{"formula": "PbMn3InAl7Te16", "sg": "P1", "xc": "HSE06", "theoretical Eg^dir [eV]": 1.74, "density ρ [g/cc]": 4.86, "decomposition energy (negative if stable) [meV atom⁻¹]": 37}
{"formula": "cubic Na4Si3B3O12Br", "sg": "P-43n, no. 218", "xc": "HSE06", "theoretical Eg^dir [eV]": 6.96}